| Crystal | Space group | System | Functional | Remark | Result | experimental value |
|---|---|---|---|---|---|---|
| orthorhombic ordered Hf₀.₅Zr₀.₅O₂ | Pmma | 2/2 superlattice | GGA-PBE | - | ⟨ε_∞⟩ 4.259 | - |
| rock-salt NaCl | Fm-3m | - | r²SCAN | - | ⟨ε_∞⟩ 2.422; directionally averaged long-wavelength refractive index 1.556; Δn (n_e − n_o) 0.000 | electronic permittivity = 2.25 (cubic), refractive index = 1.544 (rocksalt, white light) |
| anatase HfO₂ | I4₁/amd | - | LDA | - | ⟨ε_∞⟩ 4.165; directionally averaged long-wavelength refractive index 2.041; Δn (n_e − n_o) -0.027 | HfO2 (phase not stated): electronic permittivity = 4 (refractive index squared), refractive index = 1.95 (infrared) |
| hexagonal ordered W₀.₅Mo₀.₅SeS | P6̄m2 | 2/2 superlattice | PBE+D3(BJ) | doubtful | ⟨ε_∞⟩ 13.06; directionally averaged long-wavelength refractive index 3.614 | - |
| orthorhombic ordered Hf₀.₅Ti₀.₅O₂ | Pmma | 2/2 superlattice | GGA-PBE | - | ⟨ε_∞⟩ 5.297 | - |
| BaCaNCl | R3m | - | GGA-PBE | - | ⟨ε_∞⟩ 5.120; directionally averaged long-wavelength refractive index 2.263 | - |
| CuPt-ordered Ga2PAs | R3m | - | GGA-PBEsol | doubtful | ⟨ε_∞⟩ 12.05; directionally averaged long-wavelength refractive index 3.472 | - |